Simulation summary

W(110) (clean surface), surface W atom (bonded to 10 W, and to F of the adsorbate; 0.1 Å above the adsorbate-free surface's top heavy atom; one of 4 alike) beside reacted SiF4 (split into F3Si (on W) and F (on W)), surface coverage 0.88 nm⁻² / r2SCAN on r2SCAN+rVV10 geometries (remark: other products may be lower) / Bader effective charge of tungsten in the ground state 0.19 e / Q_Bader of W (final state, incl. core-hole charge) -0.39 e / spread of initial-state W 4f7/2 binding-energy shifts over like sites (maximum minus minimum) 0.12 eV
AlH2I adsorbed on Al/Sc-terminated Al3Sc(111) / RPBE//rev-vdW-DF2 (remark: the same calculation in rev-vdW-DF2 missed its lab check on binding energies; some starts fell apart, so it may be short-lived) / ΔG_ads (harmonic approximation, 200 °C, 10 Pa) 0.09 eV / ΔG_ads (harmonic approximation, 300 °C, 10 Pa) 0.34 eV / ΔG_ads (harmonic approximation, 400 °C, 10 Pa) 0.59 eV
methylated amorphous SiO2 (a model of SiOCH), with 2.8 Si-CH3 and 1.4 OH per nm², reaction PhCOOH → C7H5O2* + H* (by O-H scission, opening one of the surface's Si-O bonds; PhCOOH = benzoic acid), 1.45 nm² cell, gas at 10 Pa / transition-state theory on r2SCAN+rVV10 (remark: this method missed its lab check on sticking probabilities; one patch of a glass that a learned potential made; the slab may have a lower form; with estimated vibrations) / log10 of the prefactor of the reaction from the adsorbed state in s⁻¹ at 250 °C 12.4 / common logarithm of the forward reaction rate coefficient (per second, from the adsorbed state) at 250 °C -3.6
the reaction Ni(PF3)4(g) + SiHCl3(g) + H2(g) → NiSi(s) + 4 PF3(g) + 3 HCl(g) / RPBE//rev-vdW-DF2 (remark: this method missed its lab check, putting depositions too far uphill) / reaction energy without zero-point or thermal corrections 2.66 eV / Gibbs free energy change at 200 °C for gaseous reactants and products each at 1 bar -0.51 eV / Gibbs free energy change at 300 °C for gaseous reactants and products each at 1 bar -1.11 eV / Gibbs free energy change at 400 °C for gaseous reactants and products each at 1 bar -1.70 eV
gaseous Ga(OAc), name: (acetato)gallium / ωB97M-V//ωB97X-D3(BJ) / energy change of the cation on relaxation from the neutral geometry -0.29 eV
HBr adsorbed on TiN(111), with a full layer of NH in the places of the next N, coverage 1.08 per nm², intact / r2SCAN+rVV10 (remark: not checked against measurements; an idealized termination; at best metastable, as a reacted form is lower in r2SCAN+rVV10) / adsorption energy, negative when adsorption is favourable -0.37 eV
low-density amorphous structure of InGaZnO4 at 5.53 grams per cubic centimetre, Ga atom (bonded to 4 O; 2.34 Å from the defect) at interstitial H (charge +1; as a hydroxyl; nearest metals Ga at 2.3 Å, Ga at 2.3 Å, Zn at 2.5 Å, In at 2.9 Å and In at 3.0 Å) / r2SCAN (remark: not checked against measurements; a learned potential made the glass; includes a lasting rearrangement of the glass; without the cell's charged background, about 0.2 eV higher per unit of positive charge; with the core hole its sign may differ) / initial-state contribution to the Ga 1s binding energy shift from the average over Ga atoms in the defect-free film -0.12 eV / change in the atom's initial-state Ga 1s binding energy on introducing the defect 0.21 eV
Si2ON2 in Cmc21, interstitial Cu / HSE06 (remark: a lower state may be missing; the carriers may be the host's own; a further charge may be stable; this method missed its lab check) / max. stable charge state q 1 e / q_min (lowest stable charge state) -1 e
monoclinic ZrO2, interstitial helium (He(i)) diffusion, path: the lowest for long-range travel within one plane, charge 0 / PBEsol (remark: not checked against measurements) / migration barrier 1.56 eV / pressure derivative of the migration barrier, dE_m/dP 4.6 Å^3 / biaxial strain sensitivity of the activation energy for migration, (001) plane, tension positive -87 meV/% / slope of the hopping barrier versus tensile strain for uniaxial loading along [100] -42 meV/%
gas-phase dissociative electron attachment e⁻ + RuCpCl(CO)2 → RuCp(CO)2⁻ + Cl / ωB97M-V//ωB97X-D3(BJ) (remark: not checked against measurements) / thermodynamic threshold energy at 0 K 1.65 eV
bare Ru(0001) slab, reaction TaCl5 → TaCl4* + Cl*, 10 Pa gas pressure, 1.01 nm² cell / transition-state theory on optB88-vdW//r2SCAN+rVV10 (remark: r2SCAN+rVV10 missed its lab check on sticking probabilities) / log10 of the net turnover frequency in s⁻¹ at 150 °C, neglecting competing reactions 4.1 / log10 of the net turnover frequency in s⁻¹ at 250 °C, neglecting competing reactions 4.1 / log10 of the net turnover frequency in s⁻¹ at 350 °C, neglecting competing reactions 4.0 / log10 of the net turnover frequency in s⁻¹ at 450 °C, neglecting competing reactions 3.9
In1 Li2 Pd1 in F-43m, no. 216, (001) single crystal, transport along [110], fully diffuse surface scattering (p = 0) / r2SCAN + a Boltzmann size-effect model (remark: not checked against measurements; its bulk resistivity comes from a calculation that missed its lab check) / 295 K resistivity of a square nanowire, 5 nm × 5 nm cross-section 26.6 μΩ cm / 295 K resistivity of a square nanowire, 10 nm × 10 nm cross-section 17.2 μΩ cm / 295 K resistivity of a square nanowire, 20 nm × 20 nm cross-section 12.5 μΩ cm
indium zinc oxide (amorphous, 1 In per 2 Zn), hydroxyl's O at interstitial H (charge +1) / r2SCAN ΔSCF (remark: a learned potential made the glass; without the cell's charged background, about 0.2 eV higher per unit of positive charge; some sites aren't minima in HSE06; some sites include a lasting rearrangement of the glass) / mean O 1s core-level binding-energy shift over 8 sites (relative to the O mean in the defect-free film) 1.70 eV / XPS binding-energy shift of O 1s from the oxygen average in the defect-free film (lowest value among 8 sites) 1.23 eV / O 1s core-level shift (CLS) from the mean O 1s BE of the defect-free film, maximum across 8 sites 2.34 eV
4H-SiC, substitutional platinum on the carbon site, 1×10²⁰ cm⁻³ defects of charge +2 on quasi-cubic C sites of the 4H lattice, ignoring scattering by free carriers / PBEsol (partly with r2SCAN force constants) + T-matrix and Boltzmann transport (remark: the same calculation in r2SCAN missed its lab check on dopants that give free carriers; the defect's scattering is probably a little low; from a small supercell, whose images affect the defect strongly) / κL (⊥ c, 300 K) 114 W m⁻¹ K⁻¹ / lattice thermal conductivity along the c axis at 300 K 97.4 W m⁻¹ K⁻¹
Co_Si at the CoSi2(111)/Ru(0001) coincidence interface (Si-terminated CoSi2), substituting on the most compressed Si site, one antisite atom per 0.86 nm², matched at 7:13 surface cells, rotated by 5.2°, Ru strained by 2% and 2% / r2SCAN (remark: not checked against measurements; an idealized interface, with no sites tried inside the Ru; the antisite atom relaxes over 1 Å off that site) / segregation energy E_seg (zero: solute substituting in bulk CoSi2, negative: bound) 0.41 eV
Ir(111), with a quarter layer of O in fcc hollows (2×2), N atom (bonded to H and 2 C, and to Ir of the surface) of intact adsorbed pyrrole, coverage 0.98 per nm² / r2SCAN ΔSCF on r2SCAN+rVV10 geometries (remark: not checked against measurements; a bond of the surface opens) / core-level N 1s binding-energy shift (relative to N bonded to H and 2 C in gaseous pyrrole, after adding the adsorbate-free surface's work function) -1.00 eV / initial-state part of the N 1s shift (relative to N bonded to H and 2 C in gaseous pyrrole, after adding the adsorbate-free surface's work function) 2.18 eV / final-state (screening) part of the N 1s shift (relative to N bonded to H and 2 C in gaseous pyrrole, after adding the adsorbate-free surface's work function) -3.18 eV
c-C(CHCH3)CHCHCHCH on IrAl(110) with mixed Al/Ir termination / rev-vdW-DF2 (remark: this method missed its lab check) / surface binding energy of the adsorbate, Eb (negative if bound) -2.42 eV / ΔEf [CH4(g)/H2(g) reference] 5.86 eV
a-In–Ga–Zn–O with cation ratio In:Ga:Zn = 1:3:6, O atom (bonded to 1 Ga and 2 Zn; 3.47 Å from the defect) at an O vacancy holding one H (charge -1; as H on metal; the missing O was bonded to 2 Ga and 2 Zn; nearest metals Ga at 1.3 Å, Zn at 1.8 Å, Zn at 2.0 Å, Zn at 3.1 Å and Ga at 3.6 Å) / HSE06 on r2SCAN geometries (remark: such values missed their lab check; a learned potential made the glass; metals trap two of the electrons, and in HSE06 such forms are almost never as stable as charge +1; includes a lasting rearrangement of the glass; the sign means little, as η is near 1) / ¹⁷O quadrupole coupling C_Q (eQV_zz/h) 4.03 MHz
rhombohedral Sb2Te3, interstitial ruthenium atom / HSE06 (remark: an unsure finite-size correction; a lower state may be missing; spin-orbit coupling matters here, and is left out; less sure for a partly filled d or f shell; a charge may not be stable; this method missed its lab check) / charge-state transition level (+/2-) referenced to the VBM 0.20 eV / charge-state transition level (+/2-) under the CBM 0.23 eV
molybdenum interstitial in amorphous Ta75Si25, atom relaxed after insertion at the largest voids, unweighted mean over sites / r2SCAN (remark: this method missed its lab check; a learned potential made the glass; single hops understate the barrier to diffusion) / Em of the easiest single hop 1.34 eV / saddle-point solution energy of the lowest-barrier hop vs. bulk Mo 2.52 eV
F_O in amorphous In-Ga-Zn-O (In:Ga:Zn = 2:1:1), O site with Ga–O = 1.87 Å and In–O = 2.10, 2.25 Å before defect formation / r2SCAN (remark: a learned potential made the glass; not checked against measurements; one site in one model) / reaction energy for filling the oxygen vacancy with ½F2 (charge state 0 → +1, Fermi level at the CBM, negative if favorable) -4.98 eV / reaction energy for filling the oxygen vacancy with ½F2 (charge state +2 → +1, Fermi level at the CBM, negative if favorable) -4.39 eV
gas-phase dissociation SnMeEt → SnMe + C2H5 / B2GP-PLYP-D3(BJ)//ωB97X-D3(BJ) (remark: not checked against measurements) / 0 K bond dissociation energy 2.15 eV
Mo(PF3)3 on Si-terminated hexagonal MoSi2(10-11) / rev-vdW-DF2 / net Bader charge of the adsorbate -0.14 e / ΔΦ_ads at an area of 1.78 nm² per adsorbate 0.42 eV / highest unscaled harmonic adsorbate frequency ω_max 848 1/cm
bare Ru(0001) versus amorphous Si2N2O with 1.7 NH2, 3.4 OH and 3.4 NH per nm², initial uptake of bis(ethylcyclopentadienyl)ruthenium after the inhibitor aniline (100 Pa; a layer with a one-molecule gap in each cell wherever it stays), precursor at 10 Pa / transition-state theory on rev-vdW-DF2//r2SCAN+rVV10 (no better than guessing on published processes) (remark: this method missed its lab check on sticking probabilities; first steps on ideal surfaces, not a film's selectivity; one patch of a glass that a learned potential made; the slab has a lower form; this approach missed its lab check on selectivity; uptake on Ru(0001) may be too high; uptake on Si2N2O may be too high) / base-10 logarithm of the uptake rate on Ru(0001) relative to Si2N2O at 150 °C 23.8 / base-10 logarithm of the uptake rate on Ru(0001) relative to Si2N2O at 250 °C 19.1 / base-10 logarithm of the uptake rate on Ru(0001) relative to Si2N2O at 350 °C 16.1